Computed values

With LAK on r²SCAN geometries, we obtain for an O atom (bonded to 2 In and 1 Ga at 1.87 to 2.21 Å) in amorphous 3:1:1 indium-gallium-zinc oxide (non-defective cell, melt-quench realization 6) (remark: such values missed their lab check; a learned potential made the glass) an oxygen-17 quadrupolar coupling C_Q of 3.36 MHz.

Calculations on the reaction Mo(NH3)Cp2* → Mo(NH3)(Cp)* + (Cp)* on Mo/N-terminated β-Mo2N(001) with RPBE//rev-vdW-DF2 (remark: this method puts whole depositions too far uphill; an adsorbate's ring lies on the surface, and has nearly left its metal) yield a Δ$_r$E for separately adsorbed species of -0.49 eV.

Calculations on the •Ga≡As3 defect near the Al$_2$O$_3$/In$_{0.5}$Ga$_{0.5}$As(110) interface (1.2 Å into the In0.5Ga0.5As from interface 1, the upper (110) face of In0.5Ga0.5As against Al2O3, total charge 0, reaction: Ga-H + H2O → Ga-OH + H2) with HSE06 (remark: one path at one site in one model; the products have a lower arrangement; not checked against measurements) yield an energy of the reaction end point, taking the isolated charge-neutral passivated site plus H$_2$O(g) as zero of -0.30 eV.

With HSE06, we obtain for a pair made of niobium incorporated on the hafnium sublattice and calcium incorporated on the hafnium sublattice in monoclinic HfO$_2$ (P2$_1$/c) (lowest formation energy configuration for each q) (remark: the pair may not be bound; the supercell may bias an open shell's anisotropy; not checked against measurements) a rate of change of the formation energy with equibiaxial tensile strain in (001), charge -3, Fermi level at the top of the valence band of -285 meV/% and a strain coefficient of the formation energy for uniaxial stress along [100], tension positive, charge state q = -3, E$_F$ = VBM of -179 meV/%.

With HSE06 on r²SCAN geometries, we obtain for Mn-substituted SiGe (F-43m, 3.12% Mn occupancy on the Si site, 7.3×10²⁰ cm⁻³) (atomically ordered alloy, neutral dopants on a regular lattice, r2SCAN cell of the dopant-free crystal, SOC off) (remark: not checked against measurements; one dopant per cell can't show mixed charge states) a number of mobile carriers per dopant in the bands of the host of 0.00.

Calculations on the etch step (*Ge)2(*SiH)Ge• + SF6(g) → (*Ge)2(*SiH)GeF + SF5(g) (the dangling bond taking F from SF6) on Si$_{0.5}$Ge$_{0.5}$(100)(2×1) with two H per dimer (one on each atom) (in-plane cell area of 1.22 nm²) with HSE06-D3(BJ)//r²SCAN+rVV10 (remark: not checked against measurements; one random arrangement of the alloy) yield a pre-reaction adsorption energy (negative = favorable) of -0.25 eV, a ΔE (separated reactants → separated products) of -0.44 eV, a relative energy of the adsorbed product state (separated reactants = 0) of -0.74 eV and a desorption energy E$_{des}$ of the volatile product of 0.30 eV.

With B3LYP-D4/C-PCM, we obtain for the second intermediate in the aqueous cleavage of the Si-N bond of Si(SiH3)2(NH2)-NHSiH3 (a cluster model of silicon-rich nitride) by OH⁻ (3 further explicit waters, etchant at 1 mol/L, associative path; at this point: adduct) a Si–N_LG distance (LG: leaving group) of 1.749 angstrom, an interatomic distance between Si and O in the new bond of 1.664 angstrom and an angle between the newly bound group and the leaving group at the reaction center of 122 deg.

Calculations on Zn3 cluster on Ag(111) (most stable isomer lying flat on the surface) with r²SCAN+rVV10 yield a minimum Zn–Zn distance within the cluster of 2.60 angstrom, a minimum distance to surface Ag atoms of 2.66 angstrom, a total Bader charge of the cluster of 0.40 e, a net Hirshfeld spin moment of the cluster of 0.0 μ_B and an adhesion energy from a single-point free-cluster reference at the supported geometry (positive if bound) of 3.40 eV.

With r²SCAN on r²SCAN+rVV10 geometries, we obtain for an I atom (bonded to Ti, and to 3 Ir of the surface) of intact adsorbed TiI4 on clean Ir(111) surface (adsorbed at an areal density of 0.98/nm²) (remark: partly dissociated, with a bond stretched by over 18%; at best metastable, as a reacted form is lower) an initial-state Bader charge of I (no core hole) of -0.17 e, a Bader charge of I with the core hole (hole charge included) of 0.05 e and a change in adsorbate Bader electron population from the ground state to the core-hole state (overestimates electron transfer) of 0.86.

Calculations on a Zn atom (bonded to 4 O; 3.58 Å from the defect) at an O vacancy with one H 2.1 Å away (charge -1; as H on metal; the missing O was bonded to 1 Ga and 2 Zn; the metals nearest to the vacant site are Zn at 1.4 Å, Ga at 1.6 Å, Zn at 2.8 Å, Zn at 3.4 Å and Zn at 3.6 Å) in amorphous InGaZnO$_4$ (a-InGaZnO$_4$) with LAK on r²SCAN geometries (remark: such values missed their lab check; a learned potential made the glass; metals trap two of the electrons, and in HSE06 such forms are almost never as stable as charge +1) yield a ⁶⁷Zn quadrupolar coupling constant C_Q of 45.3 MHz.

Calculations on tantalum incorporated on the silicon sublattice in 4H-SiC (4H polytype, charge -1, spin 1, on the quasi-cubic site of Si, about C3v symmetry, nucleus: C with 3 Si at 1.83 to 1.84 Å and 1 Ta at 2.07 Å, 2.07 Å from the atom with the most spin, mean of 3 alike) with r²SCAN on HSE06 geometries (remark: rough, as it's sensitive to the k-mesh; in a test radical the isotropic part was over 25% off the all-electron value) yield a ¹³C isotropic hyperfine parameter a$_{iso}$ of -2.86 MHz and an axial component b of the carbon-13 hyperfine tensor (A∥ = a + 2b) of 1.20 MHz.

With HSE06 on r²SCAN geometries, we obtain for Be-substituted AlP (F-43m, 3.12% Be occupancy on the Al site, 7.6×10²⁰ cm⁻³) (periodic dopants in charge state q = 0, undoped lattice parameters from r2SCAN, w/o SOC) (remark: not checked against measurements) a rigid-band E$_V$ − E$_F$ of the undoped host at the same hole density of 0.134 eV and a rigid-band density of states at the Fermi level of the undoped host at the same hole concentration of 8.2e+21 per eV per cm³.